First-principles data

We ran r2SCAN + one-dimensional multiphonon theory with HSE06 coupling on the Zn–vacancy pair in diamond cubic Si (Fd-3m, #227) (spin state with total moment 0 μB for defect charge 0 and 1 μB for defect charge -1) (remark: it has rearranged away from the named sites; the carrier changes its orbital on the way; from an extrapolated curve; other routes probably dominate; such values missed their lab check badly, and real capture can be far faster) and found that its electron capture cross section by direct multiphonon emission at 300 K for the defect in charge state 0 is 3.5e-20 cm².
We ran r2SCAN on the 19 non-hydroxyl O atoms (those within 4 Å of the defect) at an O vacancy holding two H (charge +2; as one H on metal and a hydroxyl; the missing O was bonded to 1 In and 3 Zn; nearest metals Zn at 1.9 Å, Zn at 2.0 Å, Zn at 2.4 Å, In at 2.6 Å and Ga at 3.1 Å) in amorphous indium gallium zinc oxide with an atomic ratio of In:Ga:Zn = 1:1:4 (remark: not checked against measurements; a learned potential made the glass; without the cell's charged background, about 0.2 eV higher per unit of positive charge) and found that its average initial-state O 1s core-level binding energy shift relative to the same atoms in the defect-free structure is 0.17 eV.
When the reaction cyclo[C(CHC)CCCHCHCH]* → CCHCHCHC(C)CHC* on Ru(0001) is calculated with rev-vdW-DF2 (remark: this method missed its lab check), the activation energy from the adsorbed reactant is 0.93 eV.
When an In atom (neighbours O at 2.00, 2.06, 2.10, 2.18 and 2.33 Å; nearest metal In at 3.24 Å; 2.87 Å from the defect) at interstitial H (charge +1; as a hydroxyl; nearest metals In at 2.5 Å, In at 2.6 Å, In at 2.7 Å, In at 2.9 Å and In at 3.0 Å) in amorphous indium zinc oxide with an atomic In:Zn ratio of 5:1 is calculated with HSE06 ΔSCF on r2SCAN geometries (remark: not checked against measurements; a learned potential made the glass; without the cell's charged background, about 0.2 eV higher per unit of positive charge), the ΔEB(In 3d) with respect to the pristine-film In average is 0.20 eV.
When the O vacancy in α-quartz SiO2 (spin state with total moment 0 μB for defect charge +2 and 1 μB for defect charge +1) is calculated with HSE06 (remark: one charge is never the lowest (negative U)), the (+2/+1) defect level above the top of the valence band is 3.29 eV and the (+2/+1) defect level below the bottom of the conduction band is 4.53 eV.
We ran PBE0-D3(BJ)//ωB97X-D3(BJ) on the gas-phase ion-pair formation e⁻ + AlCl2(NHMe) → AlCl2⁻ + NHMe⁺ (rearranged) + e⁻ (remark: not checked against measurements) and found that its 0 K thermochemical threshold energy is 7.91 eV.
When the gas-phase dissociative electron attachment e⁻ + MoMeCl2 → MoMeCl⁻ + Cl is calculated with ωB97M-V//ωB97X-D3(BJ) (remark: not checked against measurements), the 0 K thermochemical threshold energy is 2.60 eV.
When SiN(CH3)2(ads) → N(CH3)2(ads) + Si(ads) on the Mo(321) surface is calculated with rev-vdW-DF2 (remark: this method missed its lab check), the activation energy from the adsorbed reactant is 0.45 eV.
We ran HSE06 on Si on Zr's site in monoclinic ZrO2 (P21/c) (charge +1, spin 1/2, about C1 symmetry, nucleus: O with 3 Zr at 2.07 to 2.18 Å and 1 O at 2.38 Å, 2.38 Å from the atom with the most spin) and found that its principal component of A(¹⁷O) with the smallest absolute value is -6.82 MHz, its principal component of A(¹⁷O) with the second-largest magnitude is -7.51 MHz, its ¹⁷O principal hyperfine coupling constant (largest in magnitude) is -86.7 MHz and its core contribution to the ¹⁷O Fermi contact term is 22.5 MHz.
When gaseous PdI⁺ (triplet, cation of: palladium monoiodide) is calculated with ωB97X-D3(BJ) (remark: a ground state's spin is unsure), the q_Hirshfeld(Pd) is 0.70 e, the q_Hirshfeld(I) is 0.30 e, the Hirshfeld spin on Pd is 0.97 and the Hirshfeld spin on I is 1.03.
We ran TASK on r2SCAN geometries on As-doped 4H-SiC (P6₃mc, 3.0×10²¹ cm⁻³, 6.25% of Si sites substituted) (charge-neutral periodic doping, quasicubic site bonded to 4 carbon atoms, cell fixed to the undoped r2SCAN lattice, dopant site symmetry 3m, no spin-orbit interaction) (remark: the same calculation in HSE06 missed its lab check; another form is close in energy, and other methods may prefer it) and found that its rigid-band optical mass m*_opt along c of the undoped crystal at matched electron density is 1.26 m_e and its basal-plane (⊥ c) electron conductivity mass of the pristine host under equivalent rigid-band n-type doping is 0.376 m_e.
When one Kr atom in Al2O3 (amorphous) is calculated with rev-vdW-DF2 on r2SCAN+rVV10 geometries (remark: not checked against measurements; a learned potential made the glass; in some cells the gas only turns or shifts at the saddle, or one of the path's saddles is unconfirmed, so the barrier may be too low, or a lower path may be missing, or the top is approximate, as no saddle converged), the median Ea for permeation (highest transition state on the easiest route through the glass vs. the free gas, n = 5 cells) is 6.29 eV and the median diffusion barrier over 5 cells (highest point on the lowest-barrier path through the glass, relative to the lowest-energy site) is 4.55 eV.
We ran RPBE//rev-vdW-DF2 on CNH2(ads) → CNH(ads) + H(ads) on NiSi(111) with mixed Ni/Si termination (remark: not checked against measurements) and found that its reaction energy with each species adsorbed separately is -0.26 eV.
We ran HSE06 on r2SCAN geometries on a Ga atom (neighbours O at 1.76, 1.88 and 1.89 Å; nearest metal Ga at 2.88 Å; 1.39 Å from the defect) with the most spin in its sphere at an O vacancy (charge +1; the missing O was bonded to 2 Ga and 1 Zn; nearest metals Ga at 1.4 Å, Ga at 1.8 Å, Zn at 2.6 Å, Ga at 3.5 Å and Zn at 3.6 Å) in amorphous gallium zinc oxide with an atomic Ga:Zn ratio of 2:1 (remark: not checked against measurements; a learned potential made the glass; this method's Ga and In couplings were 30 to 70% too small in two measured radicals; the isotropic part lacks core polarization; this form is never the stable one in HSE06) and found that its ⁶⁹Ga Fermi-contact hyperfine constant is 967 MHz, its smallest-magnitude principal value of the ⁶⁹Ga hyperfine tensor is 906 MHz, its ⁶⁹Ga hyperfine coupling Ayy (intermediate-magnitude principal value) is 908 MHz and its ⁶⁹Ga hyperfine principal value (largest in magnitude) is 1086 MHz.
We ran PBEsol on HSE06 geometries on the model's 2 Si atoms bonded to three N and one H in the amorphous Si3N4 in a stack of Si3N4 on the polar faces of GaN (remark: atoms' shifts narrowly missed their lab check; one small model of the interface; the frozen core made Si's shifts 12% too large in test molecules) and found that its mean initial-state Si 2p binding energy shift relative to the average in the amorphous Si3N4 interior is -0.45 eV, its minimum Si 2p binding-energy shift in the initial-state approximation, referenced to the mean line inside the amorphous Si3N4 layer is -0.72 eV and its maximum initial-state Si 2p binding energy minus the corresponding average inside the amorphous Si3N4 is -0.18 eV.
We ran CCSD(T)//ωB97X-D3(BJ) on W(CO)3(g) dissociating to W(CO)2(g) and CO(g) (remark: not checked against measurements) and found that its bond strength (BDE, 0 K) is 2.77 eV.
When Zn substituting for Cu in Cu2O (Pn-3m, #224) (minimum-energy configuration at every charge state) is calculated with HSE06 (remark: the supercell may bias an open shell's anisotropy; not checked against measurements), the thermodynamic transition level ε(+1/0) relative to the valence band maximum at a hydrostatic volumetric strain of -1.5% is 1.387 eV, the thermodynamic transition level ε(+1/0) relative to the valence band maximum at a hydrostatic volumetric strain of +1.5% is 1.373 eV, the thermodynamic transition level +1/0 above the valence band edge for -2% biaxial strain on (001), in the most stable defect orientation is 1.305 eV, the thermodynamic transition level +1/0 above the valence band edge for +2% biaxial strain on (001), in the most stable defect orientation is 1.255 eV, the thermodynamic transition level (+1/0) relative to the valence band maximum, uniaxial stress along [110] giving -1% strain, energetically preferred orientation is 1.357 eV and the thermodynamic transition level (+1/0) relative to the valence band maximum, uniaxial stress along [110] giving +1% strain, energetically preferred orientation is 1.361 eV.
We ran optB88-vdW on rev-vdW-DF2 geometries on an ordered monolayer of the amine C6H7N (R-NH2 → RNH2*, R = phenyl) on bare monoclinic HfO2(001) substrate (remark: not checked against measurements; a small difference, which magnifies errors; at one density or more, includes a rearrangement of the surface) and found that its differential reaction energy per molecule from 2.53 to 3.79 molecules/nm² (negative = favorable) is -1.7 eV.
When the (11-20) 180° domain wall in wurtzite Al0.833Mg0.083Zr0.083N (armchair 180° wall, one random site decoration, 240 sites) is calculated with r2SCAN on r2SCAN+rVV10 geometries (remark: not checked against measurements), the domain-wall energy is 250 mJ/m² and the average activation energy per unit wall area for moving a flat domain wall by one step is 231 mJ/m².
We ran r2SCAN+rVV10//rev-vdW-DF2 on SiH3SiH2* dissociation to SiH3* + SiH2* on Si-terminated TiSi2 (C54) (111) (remark: not checked against measurements) and found that its reaction energy with each species adsorbed separately is -0.23 eV.
We ran PBEsol on the Σ7 (111) twist grain boundary in diamond-cubic C (remark: not checked against measurements; the cut leaves faces that lie above the crystal's plain ones) and found that its W_sep (work of separation) is 9.04 J m-2.
When an isolated system of one neutral nickel atom and one neutral krypton atom (pair energy minus the sum of the isolated-atom energies, lowest state found) is calculated with scalar-relativistic ωB97M-V (remark: not checked against measurements), the interaction energy at a separation of 2 Å is 1.288 eV, the interaction energy at a separation of 2.2 Å is 0.583 eV, the interaction energy at a separation of 2.4 Å is 0.271 eV, the interaction energy at a separation of 2.6 Å is 0.142 eV and the interaction energy at a separation of 2.8 Å is 0.085 eV.
We ran PBE0-D3(BJ) on the gas-phase reaction BBr3 + HF → BFBr2 + HBr (remark: not checked against measurements; the barrier from the reactants' complex may be much higher) and found that its enthalpy of activation, ΔH‡, at T = 298 K for a single step, with separated reactants as the zero of enthalpy is 48.5 kJ mol⁻¹ and its entropy change from separated reactants to the transition state of one step (298 K, 1 bar) is -135 J/(mol K).
We ran transition-state theory on HSE06-D3(BJ)//r2SCAN+rVV10 with a ωB97M-V cluster correction on the etch step (*Ge)2(*GeCl)GeCl + NH3(g) → (*Ge)2(*GeCl)Ge(NH2) + HCl(g) (NH3 replacing Cl) on Ge(100)-(2×1), with one Cl on each dimer atom (1.28 nm² cell) (remark: r2SCAN+rVV10 missed its lab check on barriers; the products lie above the transition state; the saddle may be that of another motion) and found that its log10 of the reaction rate per free site in s⁻¹ from the gas phase at 1 Torr and 25 °C is -6.8, its log10 of the reaction rate per free site in s⁻¹ from the gas phase at 1 Torr and 250 °C is -3.2, its log10 of the reaction rate per free site in s⁻¹ from the gas phase at 1 Torr and 600 °C is -1.1, its log10 of the elementary-step rate constant in s⁻¹ from the adsorbed state at T = 25 °C is -1.0, its log10 of the elementary-step rate constant in s⁻¹ from the adsorbed state at T = 250 °C is 4.6 and its log10 of the elementary-step rate constant in s⁻¹ from the adsorbed state at T = 600 °C is 7.6.